Computed values

We ran r2SCAN on monoclinic (P21/c) Hf0.5Zr0.5O2 with Fe on 18.8% of the cation sites and compensating vacancies on 4.69% of the O sites (stress-free, one quasi-random Hf13Zr13Fe6O61 cell) (remark: not checked against measurements; an electronic state is unsure) and found that its average high-frequency dielectric constant ε∞ is 4.91.
When the reaction Al(CH3CH(CH2)CH3)* → Al* + CH3CH(CH2)CH3* on Al-terminated θ-CuAl2(001) is calculated with harmonic transition-state theory on optB88-vdW//rev-vdW-DF2 (remark: the same calculation in rev-vdW-DF2 missed its lab check on barriers; the saddle has no imaginary mode on a rigid slab), the log10 kf(200 °C) in s⁻¹ is 8.5, the log10 kf(300 °C) in s⁻¹ is 9.1, the log10 kf(400 °C) in s⁻¹ is 9.6 and the log10(k_rev/s⁻¹) at 300 °C, per site at unit coverages is 7.3.